| Compound | Symmetry | System | Functional | Remark | Result | experiment |
|---|---|---|---|---|---|---|
| KAgMgSeS | P-1 | - | r2SCAN+D3(BJ) | - | relative permittivity εr (electronic contribution, averaged over directions) 4.164; zero-frequency electronic refractive index (directional average) 2.041 | - |
| Cs6B2S5O | Pm | - | PBEsol | - | relative permittivity εr (electronic contribution, averaged over directions) 2.491; zero-frequency electronic refractive index (directional average) 1.578 | - |
| RbAuC2 | P42/mmc | - | LDA | doubtful: it relaxed to a cell whose proportions differ from the given one's by over 8% | relative permittivity εr (electronic contribution, averaged over directions) 4.568; zero-frequency electronic refractive index (directional average) 2.137; extraordinary minus ordinary refractive index -0.393 | - |
| tribarium silicate | P-43m | - | LDA | - | relative permittivity εr (electronic contribution, averaged over directions) 3.566; zero-frequency electronic refractive index (directional average) 1.889; extraordinary minus ordinary refractive index 0.000 | - |
| Be2Zn2TeS3 | Pm | - | r2SCAN | - | relative permittivity εr (electronic contribution, averaged over directions) 5.796; zero-frequency electronic refractive index (directional average) 2.408 | - |
| K3InCl6 | R-3 | - | BLYP | - | relative permittivity εr (electronic contribution, averaged over directions) 2.480; zero-frequency electronic refractive index (directional average) 1.575; extraordinary minus ordinary refractive index 0.024 | - |
| ordered AuInTe1.5Se0.5 | P1 | - | PBEsol | doubtful | relative permittivity εr (electronic contribution, averaged over directions) 16.10; zero-frequency electronic refractive index (directional average) 4.013 | - |
| SrInAlTeSe3 | Aem2 | - | r2SCAN | - | relative permittivity εr (electronic contribution, averaged over directions) 5.881; zero-frequency electronic refractive index (directional average) 2.425 | - |
| ordered Cs0.5KRb0.5AuP | Pm | - | r2SCAN | doubtful | relative permittivity εr (electronic contribution, averaged over directions) 6.051; zero-frequency electronic refractive index (directional average) 2.460 | - |
| magnesium sulfide | P42/mnm | - | LDA | - | relative permittivity εr (electronic contribution, averaged over directions) 3.994; zero-frequency electronic refractive index (directional average) 1.998; extraordinary minus ordinary refractive index -0.005 | MgS (B1, Fm-3m): refractive index 2.271 (at 589 nm); MgS (rock-salt, Fm-3m): electronic permittivity 5.11 |
| RbLi2BiBr3Cl3 | P1 | (100)-plane biaxial strain: +1% | r2SCAN+D3(BJ) | - | relative permittivity εr (electronic contribution, averaged over directions) 2.902; zero-frequency electronic refractive index (directional average) 1.704 | - |
| RbBrF6 | R-3m | - | PBEsol | - | relative permittivity εr (electronic contribution, averaged over directions) 2.353; zero-frequency electronic refractive index (directional average) 1.534; extraordinary minus ordinary refractive index 0.034 | - |
| andalusite (Al2SiO5) | - | - | r2SCAN | - | relative permittivity εr (electronic contribution, averaged over directions) 2.662; zero-frequency electronic refractive index (directional average) 1.631 | refractive index 1.638 (andalusite, at 589 nm, mean over optical directions) |
| Al3BP3Sb | Amm2 | - | AK13 | - | relative permittivity εr (electronic contribution, averaged over directions) 7.914; zero-frequency electronic refractive index (directional average) 2.813 | - |
| AgPN2 | I-42d | - | r2SCAN+D3(BJ)-ATM | - | relative permittivity εr (electronic contribution, averaged over directions) 5.513; zero-frequency electronic refractive index (directional average) 2.348; extraordinary minus ordinary refractive index -0.057 | - |
| Pb2CdS3 | Immm | - | PBEsol | doubtful | relative permittivity εr (electronic contribution, averaged over directions) 14.46; zero-frequency electronic refractive index (directional average) 3.803 | - |
| Ba3HfZrTiO9 | P3m1 | - | LDA | - | relative permittivity εr (electronic contribution, averaged over directions) 5.363; zero-frequency electronic refractive index (directional average) 2.316; extraordinary minus ordinary refractive index -0.005 | - |
| zinc cyanamide | I-42d | -1.5% [110] uniaxial strain | r2SCAN+D3(BJ)-ATM | - | relative permittivity εr (electronic contribution, averaged over directions) 3.487; zero-frequency electronic refractive index (directional average) 1.867 | - |
| Tl2InH3F6 | C2/m | - | N12 | - | relative permittivity εr (electronic contribution, averaged over directions) 2.418; zero-frequency electronic refractive index (directional average) 1.555 | - |